Simulation summary

According to GGA-PBEsol, interstitial Mg in AlN (neutral charge state) has a nearest-neighbor Mg–N distance of 1.99 Å, a Mg–N stretching force constant for the nearest N atom of 7.2 eV/Å², a d(Mg–N) for the 2nd–3rd nearest N atoms of 2.20 Å, a radial force constant kr between Mg and each of the 2nd to 3rd closest neighbouring N atoms of 0.7 eV/Å², a 4th to 5th shortest Mg–N interatomic distance of 2.26 Å and a k_stretch(Mg–N) for the 4th–5th nearest N of 0.4 eV/Å².